Computed values

RhCu7 (Fm-3m) by HSE06 → lowest Γ-point phonon frequency excluding acoustic modes (imaginary reported as negative) 101.8 1/cm
cubic RuPdSb (F$\bar{4}$3m) by HSE06 → lowest Γ-point phonon frequency excluding acoustic modes (imaginary reported as negative) 193.6 1/cm
hexagonal SrPdIn (P$\bar{6}$2m) by PET-OMat-S (machine-learned potential) → lowest Γ-point phonon frequency excluding acoustic modes (imaginary reported as negative) 66.28 1/cm
cubic Ti$_6$Ga$_2$Se (Fm$\bar{3}$m) by SG4 → lowest Γ-point phonon frequency excluding acoustic modes (imaginary reported as negative) 95.26 1/cm
monoclinic Ca$_2$SnN$_2$ (C2/m) by PBEsol → lowest Γ-point phonon frequency excluding acoustic modes (imaginary reported as negative) -94.83 1/cm
orthorhombic ZrAl$_2$N (Cmmm) by PBEsol → lowest Γ-point phonon frequency excluding acoustic modes (imaginary reported as negative) 191.6 1/cm
monoclinic Na$_2$PtO$_3$ (C2/m) by MACE-MPA-0 (machine-learned potential) → lowest Γ-point phonon frequency excluding acoustic modes (imaginary reported as negative) 108.5 1/cm
tetragonal Hf$_2$AuNiCu$_2$In$_2$ (P$\bar{4}$m2) by SevenNet-l3i5 (machine-learned potential) → lowest Γ-point phonon frequency excluding acoustic modes (imaginary reported as negative) 35.61 1/cm
tetragonal LaMn$_2$SiGeC (P4mm) by PBEsol → lowest Γ-point phonon frequency excluding acoustic modes (imaginary reported as negative) 157.0 1/cm
cubic BaSrLuFeO$_6$ (F$\bar{4}$3m) by MACE-MPA-0 (machine-learned potential) → lowest Γ-point phonon frequency excluding acoustic modes (imaginary reported as negative) -66.33 1/cm
hexagonal Sr$_2$NiCuP$_2$ (P$\bar{6}$m2) by HSE06 → lowest Γ-point phonon frequency excluding acoustic modes (imaginary reported as negative) 93.79 1/cm
rhombohedral HgZn$_2$S$_2$Se (R3m) by Stillinger-Weber (force field) → lowest Γ-point phonon frequency excluding acoustic modes (imaginary reported as negative) 58.98 1/cm
orthorhombic Fe$_2$Pd$_3$Pt$_2$Ni (Amm2) by PET-OMat-S (machine-learned potential) → lowest Γ-point phonon frequency excluding acoustic modes (imaginary reported as negative) 73.23 1/cm
cubic SnSiC$_4$As$_8$ (P$\bar{4}$3m) by PET-OMat-S (machine-learned potential) → lowest Γ-point phonon frequency excluding acoustic modes (imaginary reported as negative) -221.4 1/cm
tetragonal CaAgAs$_2$ (P4/nmm) by HSE06 (remark: doubtful: it relaxed to a cell whose proportions differ from the given one's by over 8%) → lowest Γ-point phonon frequency excluding acoustic modes (imaginary reported as negative) -342.1 1/cm
HfZrO4 (I41/a), -1% biaxial strain in the (001) plane by PBEsol → lowest Γ-point phonon frequency excluding acoustic modes (imaginary reported as negative) 90.89 1/cm, average high-frequency dielectric constant 5.358, n$_{avg}$ (long-wavelength limit, mean over directions) 2.315, birefringence Δn (n$_e$ − n$_o$) -0.092
tetragonal PdRu$_8$ (I4/mmm) by GFN1-xTB (tight binding) → lowest Γ-point phonon frequency excluding acoustic modes (imaginary reported as negative) 48.33 1/cm
rhombohedral La$_2$CoCuO$_6$ (R$\bar{3}$) by PET-OMat-S (machine-learned potential) → lowest Γ-point phonon frequency excluding acoustic modes (imaginary reported as negative) 80.35 1/cm
rhombohedral In$_6$GaAs$_7$ (R3) by PBEsol → lowest Γ-point phonon frequency excluding acoustic modes (imaginary reported as negative) 54.84 1/cm
trigonal KLi$_2$LaBi$_2$ (P$\bar{3}$m1) by PBEsol → lowest Γ-point phonon frequency excluding acoustic modes (imaginary reported as negative) 63.36 1/cm
tetragonal Mg$_6$LaSc (P4/mmm) by PET-OMAD-S (machine-learned potential) → lowest Γ-point phonon frequency excluding acoustic modes (imaginary reported as negative) 44.49 1/cm
tetragonal Cs$_2$InF$_5$ (P4/mmm) by GAM → lowest Γ-point phonon frequency excluding acoustic modes (imaginary reported as negative) 40.61 1/cm
tetragonal ScMnSi (P4/nmm) by SevenNet-l3i5 (machine-learned potential) → lowest Γ-point phonon frequency excluding acoustic modes (imaginary reported as negative) 107.0 1/cm
Sn2TiS6 (P-31m) by rev-vdW-DF2 → lowest Γ-point phonon frequency excluding acoustic modes (imaginary reported as negative) -76.66 1/cm